DFT results

- Li2Ni(PO4)F [Pnma]: r²SCAN+U average QTAIM atomic volume of Li 3.2 Å3, average QTAIM atomic volume of Ni 8.8 Å3, average QTAIM atomic volume of P 2.7 Å3, average QTAIM atomic volume of O 14.4 Å3, average QTAIM atomic volume of F 13.1 Å3
- CuAgZnGa [F-43m]: r2SCAN average QTAIM atomic volume of Cu 13.6 Å3, average QTAIM atomic volume of Ag 17.1 Å3, average QTAIM atomic volume of Zn 12.7 Å3, average QTAIM atomic volume of Ga 14.5 Å3
- Fe2CuGa [P4/mmm]: r2SCAN average QTAIM atomic volume of Fe 11.7 Å3, average QTAIM atomic volume of Cu 12.3 Å3, average QTAIM atomic volume of Ga 13.0 Å3
- Ta4ZnAlC2 [P-6m2]: r2SCAN average QTAIM atomic volume of Ta 14.5 Å3, average QTAIM atomic volume of Zn 17.5 Å3, average QTAIM atomic volume of Al 16.9 Å3, average QTAIM atomic volume of C 10.9 Å3
- ScRh3C [Pm-3m]: r2SCAN average QTAIM atomic volume of Sc 10.1 Å3, average QTAIM atomic volume of Rh 16.7 Å3, average QTAIM atomic volume of C 7.2 Å3
- Mg2SnO4 (magnesium orthostannate) [Pbam]: r2SCAN average QTAIM atomic volume of Mg 4.8 Å3, average QTAIM atomic volume of Sn 9.8 Å3, average QTAIM atomic volume of O 14.6 Å3
- Y3Rh8Pt [R-3m]: r2SCAN average QTAIM atomic volume of Y 14.6 Å3, average QTAIM atomic volume of Rh 17.7 Å3, average QTAIM atomic volume of Pt 21.6 Å3
- LaWO4F [C2/m]: r2SCAN average QTAIM atomic volume of La 18.1 Å3, average QTAIM atomic volume of W 11.9 Å3, average QTAIM atomic volume of O 18.2 Å3, average QTAIM atomic volume of F 17.7 Å3